Calculated properties

the aqueous oxidation of the Ge-H bond of GeH(GeH3)(OH)-H (a cluster model of germanium) by HO2⁻, 3 further explicit waters, etchant at 1 mol/L, multistep oxidation by ωB97M-V/SMD//B3LYP-D4 (remark: this method missed its lab check; no saddle was found, so a constrained structure stands in for it) → TS1 electronic energy relative to the free reactants (Ge-O bond forms) -21.0 kJ/mol
hydrolysis of SiF<sub>3</sub>–OSiH<sub>3</sub> (a cluster mimicking SiO<sub>2</sub>) at the Si–O bond promoted by NH<sub>3</sub>(aq), 3 further explicit waters, etchant at 1 mol/L, associative path by ωB97M-V/SMD//B3LYP-D4 (remark: this method missed its lab check; no saddle was found, so a constrained structure stands in for it) → TS1 electronic energy relative to the free reactants (Si-O bond forms) -28.9 kJ/mol
HF<sub>2</sub>⁻ attack on SiH(SiH<sub>3</sub>)<sub>2</sub>–Cl (molecular model of silicon after a halogen etch) in water with rupture of the Si–Cl bond, 3 further explicit waters, etchant at 1 mol/L, associative path by ωB97M-V/SMD//B3LYP-D4 (remark: this method missed its lab check; no saddle was found, so a constrained structure stands in for it) → ΔE<sub>elec</sub> of TS1 (Si–F formation, H transfer) vs. separated reactants -25.9 kJ/mol, electronic energy of the silicon–chlorine bond cleavage transition state (TS2) referenced to the infinitely separated reactants -29.1 kJ/mol
Si–Si cleavage step in silicon wet etching by aqueous HO<sub>2</sub>⁻ (cluster model Si(SiH<sub>3</sub>)F<sub>2</sub>-SiH<sub>3</sub>, no O–O cleavage), 3 further explicit waters, etchant at 1 mol/L, associative path by ωB97M-V/SMD//B3LYP-D4 (remark: this method missed its lab check; no saddle was found, so a constrained structure stands in for it) → TS1 electronic energy relative to the free reactants (Si-O bond forms) -31.6 kJ/mol
the aqueous oxidation of the Ge-Si bond of GeH2(SiH3)-SiH3 (a cluster model of SiGe) by HO2⁻, 2 further explicit waters, etchant at 1 mol/L, multistep oxidation by ωB97M-V/SMD//B3LYP-D4 (remark: this method missed its lab check; the vibrations don't confirm a saddle) → TS1 electronic energy relative to the free reactants (Si-O bond forms) -22.4 kJ/mol
wet-etch reaction in which HF<sub>2</sub>⁻(aq) breaks the Si-Si bond of silicon native oxide modeled as a SiH(OSiH<sub>3</sub>)<sub>2</sub>-SiH<sub>3</sub> cluster, 3 further explicit waters, etchant at 1 mol/L, associative path by ωB97M-V/SMD//B3LYP-D4 (remark: this method missed its lab check; no saddle was found, so a constrained structure stands in for it) → ΔE<sub>elec</sub> of TS1 (Si–F formation, H transfer) vs. separated reactants -5.0 kJ/mol, electronic energy of transition state 2, where the silicon–silicon bond breaks, relative to infinitely separated reactants -9.8 kJ/mol
Si-O bond breaking by H<sub>3</sub>PO<sub>4</sub> (aqueous, SiO_xN_y cluster model Si(NH<sub>2</sub>)(OH)<sub>2</sub>-OSiH<sub>3</sub>), 3 further explicit waters, etchant at 1 mol/L, associative path by ωB97M-V/SMD//B3LYP-D4 (remark: this method missed its lab check; no saddle was found, so a constrained structure stands in for it) → TS1 electronic energy relative to the free reactants (Si-O bond forms) -69.7 kJ/mol
Si–O bond cleavage in SiF<sub>3</sub>-OSi(CH<sub>3</sub>)<sub>3</sub> (silylated oxide or low-k film cluster model) by OH⁻ in aqueous solution, 3 further explicit waters, etchant at 1 mol/L, associative path by ωB97M-V/SMD//B3LYP-D4 (remark: this method missed its lab check; no saddle was found, so a constrained structure stands in for it) → ΔE<sub>elec</sub> of TS1 (Si–O formation, H transfer) vs. separated reactants -27.2 kJ/mol
splitting of SiF<sub>3</sub>–CH<sub>3</sub> (a cluster mimicking low-k organosilica) at the Si–C bond by F⁻ in water, 1 further explicit water, etchant at 1 mol/L, associative path by ωB97M-V/SMD//B3LYP-D4 (remark: this method missed its lab check; no saddle was found, so a constrained structure stands in for it; with so few waters the separated reactants lie too high, so the etchant seems too reactive) → TS1 electronic energy relative to the free reactants (Si-F bond forms) -12.5 kJ/mol
aqueous Ge-H hydrolysis of the SiGe model cluster Ge(SiH<sub>3</sub>)<sub>2</sub>F-H by H2O, 3 further explicit waters, in pure water, associative path by ωB97M-V/SMD//B3LYP-D4 (remark: this method missed its lab check; no saddle was found, so a constrained structure stands in for it) → TS1 electronic energy relative to the free reactants (Ge-O bond forms) -19.4 kJ/mol
F⁻ attack on SiHF<sub>2</sub>-H in water with cleavage of the Si–H bond, 3 further explicit waters, etchant at 1 mol/L, associative path by ωB97M-V/SMD//B3LYP-D4 (remark: this method missed its lab check; no saddle was found, so a constrained structure stands in for it) → TS1 electronic energy relative to the free reactants (Si-F bond forms) -19.8 kJ/mol
Si–N bond cleavage by aqueous NH<sub>2</sub>O⁻ in the silicon nitride cluster model Si(NHSiH<sub>3</sub>)<sub>2</sub>F-NHSiH<sub>3</sub>, 3 further explicit waters, etchant at 1 mol/L, associative path by ωB97M-V/SMD//B3LYP-D4 (remark: this method missed its lab check; the vibrations don't confirm a saddle) → TS1 electronic energy relative to the free reactants (Si-O bond forms) -33.6 kJ/mol
oxidation of the In–As bond in the InAs cluster model InCl<sub>2</sub>(H<sub>2</sub>O)-AsH<sub>2</sub> by H<sub>2</sub>O<sub>2</sub> in aqueous solution, 3 further explicit waters, etchant at 1 mol/L, multistep oxidation by ωB97M-V/SMD//B3LYP-D4 (remark: this method missed its lab check; probably too high, as this functional overestimates saddles with a long O-O bond; includes the metal's uptake of water; the metal may hold too few waters) → electronic energy of the first transition state relative to the separated reactants (As-O forms, O-O breaks and 3 H transfers) 62.5 kJ/mol
the aqueous cleavage of the Si-F bond of Si(SiH3)3-F (a cluster model of silicon after a halogen's etch) by OH⁻, 1 further explicit water, etchant at 1 mol/L, associative path by ωB97M-V/SMD//B3LYP-D4 (remark: this method missed its lab check; no saddle was found, so a constrained structure stands in for it; with so few waters the separated reactants lie too high, so the etchant seems too reactive) → ΔE<sub>elec</sub> of TS1 (Si–O formation, H transfer) vs. separated reactants -21.0 kJ/mol
cleavage of the Ge–Ge bond in GeF<sub>3</sub>-GeH<sub>3</sub> (Ge cluster model) by F⁻ in aqueous solution, 3 further explicit waters, etchant at 1 mol/L, associative path by ωB97M-V/SMD//B3LYP-D4 (remark: this method missed its lab check; no saddle was found, so a constrained structure stands in for it) → TS1 electronic energy relative to the free reactants (Ge-F bond forms) -27.6 kJ/mol
Si-N bond-breaking reaction in wet etching of silicon nitride (modeled as a SiF<sub>3</sub>-NHSiH<sub>3</sub> cluster) by aqueous HF<sub>2</sub>⁻ with NH<sub>4</sub>⁺, 3 further explicit waters, etchant at 1 mol/L, its parts already together, associative path by ωB97M-V/SMD//B3LYP-D4 (remark: this method missed its lab check; the vibrations don't confirm a saddle) → TS1 electronic energy relative to the free reactants (Si-F bond forms) -25.5 kJ/mol
aqueous Ge–Si scission in a GeH<sub>2</sub>(SiH<sub>3</sub>)-SiH<sub>3</sub> cluster used to model SiGe (H2O as the attacking species, F⁻ as the assisting anion), 3 further explicit waters, etchant at 1 mol/L, direct path with no adduct by ωB97M-V/SMD//B3LYP-D4 (remark: this method missed its lab check; no saddle was found, so a constrained structure stands in for it) → electronic energy of the first transition state relative to the separated reactants (Ge-O forms, Ge-Si breaks and H transfer) 127.1 kJ/mol
the aqueous cleavage of the Ge-Ge bond of Ge(GeH3)(SiH3)(OH)-GeH3 (a cluster model of SiGe) by F⁻, 3 further explicit waters, etchant at 1 mol/L, direct path with no adduct by ωB97M-V/SMD//B3LYP-D4 (remark: this method missed its lab check; the vibrations don't confirm a saddle) → electronic energy of the first transition state relative to the separated reactants (Ge-F forms and Ge-Ge breaks) 48.9 kJ/mol
Si–Ge bond cleavage in SiHF<sub>2</sub>-GeH<sub>3</sub> (a cluster model of SiGe) by F⁻ in aqueous solution, 3 further explicit waters, etchant at 1 mol/L, associative path by ωB97M-V/SMD//B3LYP-D4 (remark: this method missed its lab check; no saddle was found, so a constrained structure stands in for it) → TS1 electronic energy relative to the free reactants (Si-F bond forms) -25.6 kJ/mol
aqueous cleavage of the Ge-Ge bond of GeH2(GeH3)-GeH3 (a cluster model of germanium) by HO2⁻ (keeping its O-O bond), 3 further explicit waters, etchant at 1 mol/L, direct path with no adduct by ωB97M-V/SMD//B3LYP-D4 (remark: this method missed its lab check; no saddle was found, so a constrained structure stands in for it; a structure keeps a stray imaginary mode) → electronic energy of the first transition state relative to the separated reactants (Ge-O forms and Ge-Ge breaks) 42.3 kJ/mol
oxidation of the Ga–As bond in the GaAs cluster model Ga(OH)<sub>2</sub>(H<sub>2</sub>O)-AsH<sub>2</sub> by Br<sub>2</sub> in aqueous solution, 3 further explicit waters, etchant at 1 mol/L, multistep oxidation by ωB97M-V/SMD//B3LYP-D4 (remark: this method missed its lab check; no saddle was found, so a constrained structure stands in for it; includes the metal's uptake of water; the metal may hold too few waters) → electronic energy of the first transition state relative to the separated reactants (As-Br forms and Br-Br breaks) -59.2 kJ/mol, relative electronic energy of TS2 (As–Br bond forming, separated reactants = 0) -222.2 kJ/mol
SiH(SiH<sub>3</sub>)<sub>2</sub>-H + NH<sub>3</sub> (Si-H cleavage in water, Si cluster model), 3 further explicit waters, etchant at 1 mol/L, direct path with no adduct by ωB97M-V/SMD//B3LYP-D4 (remark: this method missed its lab check; no saddle was found, so a constrained structure stands in for it) → electronic energy of the first transition state relative to the separated reactants (Si-N forms and Si-H breaks) 106.2 kJ/mol
the aqueous cleavage of the In-As bond of In(OH)2(H2O)-AsH2 (a cluster model of InAs) by OH⁻, 3 further explicit waters, etchant at 1 mol/L, hydrolysis by ωB97M-V/SMD//B3LYP-D4 (remark: this method missed its lab check; no saddle was found, so a constrained structure stands in for it; includes the metal's uptake of water; the metal may hold too few waters) → electronic energy of the first transition state relative to the separated reactants (In-As breaks) -0.9 kJ/mol
the aqueous cleavage of the Si-Si bond of SiH-Si under the dimer of a nine-atom cage cut from Si(100) and capped with H (a cluster model of silicon) by HF, 3 further explicit waters, etchant at 1 mol/L, direct path with no adduct by ωB97M-V/SMD//B3LYP-D4 (remark: this method missed its lab check; no saddle was found, so a constrained structure stands in for it) → electronic energy of the first transition state relative to the separated reactants (Si-F forms, Si-Si breaks and 2 H transfers) 67.3 kJ/mol
the aqueous cleavage of the Zr-N bond of Zr(OH)3-NHZr(OH)3 (a cluster model of the oxidised surface of a nitride of Zr) by H2O2 (keeping its O-O bond), 3 further explicit waters, etchant at 1 mol/L, a path on which the metal first binds the new group by ωB97M-V/SMD//B3LYP-D4 (remark: this method missed its lab check; no saddle was found, so a constrained structure stands in for it; includes the metal's uptake of water; the metal may hold too few waters; forms with a further bridge, which can be much lower, were left out) → TS1 electronic energy relative to the free reactants (Zr-O bond forms) -164.3 kJ/mol, electronic energy change from the isolated reactants to the fourth TS (cleavage of the zirconium–nitrogen bond) -168.6 kJ/mol
the aqueous oxidation of the Si-H bond of Si(SiH3)2F-H (a cluster model of silicon) by HO2⁻, 3 further explicit waters, etchant at 1 mol/L, multistep oxidation by ωB97M-V/SMD//B3LYP-D4 (remark: this method missed its lab check; no saddle was found, so a constrained structure stands in for it) → TS1 electronic energy relative to the free reactants (Si-O bond forms) -29.3 kJ/mol
the aqueous cleavage of the Ti-O bond of Ti(OH)2F-OTi(OH)3 (a cluster model of TiO2) by HF with H3O⁺, 3 further explicit waters, etchant at 1 mol/L, its parts already together, a path on which the metal first binds the new group by ωB97M-V/SMD//B3LYP-D4 (remark: this method missed its lab check; the vibrations don't confirm a saddle; includes the metal's uptake of water; the metal may hold too few waters; forms with a further bridge, which can be much lower, were left out) → E<sub>elec</sub> rel. to isolated reactants (TS1, Ti-F formation, 2 × H transfer) -47.1 kJ/mol
OH⁻-mediated Si–Sn bond scission in the SiGeSn model cluster SiF<sub>3</sub>-SnH<sub>3</sub> in water, 3 further explicit waters, etchant at 1 mol/L, associative path by ωB97M-V/SMD//B3LYP-D4 (remark: this method missed its lab check; no saddle was found, so a constrained structure stands in for it) → ΔE<sub>elec</sub> of TS1 (Si–O formation, H transfer) vs. separated reactants -19.5 kJ/mol
HF<sub>2</sub>⁻-induced Si–C bond scission in SiF<sub>3</sub>–CH<sub>3</sub> (low-k OSG cluster model) in aqueous solution, 6 further explicit waters, etchant at 1 mol/L, associative path by ωB97M-V/SMD//B3LYP-D4 (remark: this method missed its lab check; no saddle was found, so a constrained structure stands in for it) → ΔE<sub>elec</sub> of TS1 (Si–F formation, H transfer) vs. separated reactants 7.6 kJ/mol
aqueous cleavage of the Ge-O bond of GeF3-OSiH3 (a cluster model of SiGe's oxide) by H2O2 (keeping its O-O bond), 3 further explicit waters, etchant at 1 mol/L, associative path by ωB97M-V/SMD//B3LYP-D4 (remark: this method missed its lab check; no saddle was found, so a constrained structure stands in for it) → ΔE<sub>elec</sub> of TS1 (Ge–O formation, H transfer) vs. separated reactants -22.3 kJ/mol
the aqueous cleavage of the Si-Cl bond of Si(SiH3)3-Cl (a cluster model of silicon after a halogen's etch) by F⁻, 4 further explicit waters, etchant at 1 mol/L, associative path by ωB97M-V/SMD//B3LYP-D4 (remark: this method missed its lab check; no saddle was found, so a constrained structure stands in for it) → TS1 electronic energy relative to the free reactants (Si-F bond forms) -31.9 kJ/mol, electronic energy of the silicon–chlorine bond cleavage transition state (TS2) referenced to the infinitely separated reactants -43.3 kJ/mol
the aqueous cleavage of the Ge-Ge bond of Ge(GeH3)F2-GeH3 (a cluster model of germanium) by F⁻, 3 further explicit waters, etchant at 1 mol/L, associative path by ωB97M-V/SMD//B3LYP-D4 (remark: this method missed its lab check; no saddle was found, so a constrained structure stands in for it) → TS1 electronic energy relative to the free reactants (Ge-F bond forms) -31.7 kJ/mol